Computed values

1. CaMgNi4 in F-43m: DFT (PBEsol) lattice constant a 6.907 Å
2. TiWTaC3 in Imm2: DFT (PBEsol) lattice constant a 3.082 Å, lattice constant b 4.356 Å, lattice constant c 9.247 Å
3. Sn2Ge5Si in R3m: DFT (PBEsol) lattice constant a 4.122 Å, lattice constant c 41.26 Å
4. Al5P4As in I-4: DFT (PBEsol) lattice constant a 8.714 Å, lattice constant c 5.512 Å, density 2.648 g/cm³, mean distance to the nearest neighbour 2.377 Å, shortest distance between two atoms 2.369 Å
5. SnO2, sheet: DFT (PBE) lattice constant a 3.219 Å, height between the outermost atoms 2.018 Å
6. Ta2NbAsC2 in Pm: DFT (r2SCAN) lattice constant a 5.703 Å, lattice constant b 2.980 Å, lattice constant c 5.834 Å, density 10.60 g/cm³, mean distance to the nearest neighbour 2.218 Å, mean distance from As to its 5 nearest neighbours 2.659 Å
7. Zr3Mo3Si2 in R32, zinc at the silicon position, -2% biaxial strain in the (0001) plane (cubic {111}), 12.5% Zn substitution: DFT (PBEsol) lattice constant a 7.100 Å, lattice constant c 8.970 Å, mean distance from the doped site to its 12 nearest neighbours 2.883 Å, change in volume per atom 0.505 %
8. Ni3Ga, (111) film, about 8 Å thick: DFT (PBEsol) lattice constant a 4.991 Å, mean distance to the nearest neighbour 2.453 Å, height between the outermost atoms 6.294 Å
9. AgH in P3m1: DFT (PBEsol) lattice constant a 3.150 Å, lattice constant c 5.057 Å
10. Ge7Si5 in Cm, bismuth at the germanium position (site 4 of 7), 1-in-21 replacement: DFT (r2SCAN) lattice constant a 14.67 Å, lattice constant b 3.970 Å, lattice constant c 9.422 Å, mean distance from the doped site to its 4 nearest neighbours 2.662 Å, change in volume per atom 2.202 %
11. CsCl-type AlRu, scandium at the aluminum position, 6.25% Sc doping: DFT (PBEsol) lattice constant a 2.990 Å, mean distance from the doped site to its 8 nearest neighbours 2.654 Å, change in volume per atom 1.380 %
12. Co8GeSi7 in R3, Ru substituting for Co (site 3 of 4), 12.5% Ru: DFT (PBE) lattice constant a 6.353 Å, lattice constant c 15.65 Å, mean distance from the doped site to its 13 nearest neighbours 2.608 Å, change in volume per atom 3.066 %